hexagonal Mo3RbSe3 (P6_3/m, no. 176) | HSE06 with spin-orbit coupling | HSE06 band gap including spin-orbit coupling 0.39 eV | VBM spin splitting (HSE06) 0.000 meV | linear-in-k spin-splitting parameter of the valence band edge from HSE06 0.00 eV Å | HSE06 Rashba fraction of the VBM spin texture 0.00 % | CBM spin splitting (HSE06) 0.000 meV | linear spin-splitting coefficient at the conduction band minimum (HSE06) 0.00 eV Å